Simulation summary

With ωB97X-D3(BJ), we obtain for the gas-phase ligand exchange RuCl4 + GeH4 → RuHCl3 + GeH3Cl (remark: a ground state's spin is unsure) a new Ru–H bond length in the first product of 1.52 angstrom, a Mayer bond order between the newly bonded Ru and H atoms in the first product of 0.95 and a Hirshfeld charge q(Ru) in the first product of 0.44 e.